Calculated properties

Task: estimate the r2SCAN+rVV10 result for Bi₂Ca₂Se₅ in P-3m1, trigonal (300 K).
Answer: phonon thermal conductivity along the a axis 3.2 W/mK, b-axis lattice thermal conductivity 3.2 W/mK and κ_L,c 0.81 W/mK

Q: What does r2SCAN+U give for KVOF3 in Pnma (at 300 K)?
A: The phonon thermal conductivity along the a axis is 0.92 W/mK, the b-axis lattice thermal conductivity is 2.1 W/mK and the κ_L,c is 0.80 W/mK.

Q: What does r2SCAN meta-GGA give for HfGe2O6 in C2/c?
A: The vibrational free energy F_vib at T = 50 K is 75 meV/atom, the vibrational free energy F_vib at T = 100 K is 73 meV/atom, the vibrational free energy F_vib at T = 200 K is 63 meV/atom, the vibrational free energy F_vib at T = 298 K is 47 meV/atom, the vibrational free energy F_vib at T = 600 K is -39 meV/atom and the vibrational free energy F_vib at T = 1000 K is -206 meV/atom.

Q: What does r2SCAN meta-GGA give for RhRu₃La₂Si₄ in P-4m2, tetragonal?
A: The maximum phonon energy is 49 meV.